## Bi5 Sb1 Se1 Te8, 2D sheet
LDA results
remark: doubtful
E_vac − E_CBM: 4.85 eV

## tetragonal C2 Pa1(001) surface (I4/mmm), film thickness 15.2 Å
LDA results
remark: doubtful: it includes the strain energy of another functional's geometry
surface formation energy: 1.95 J/m2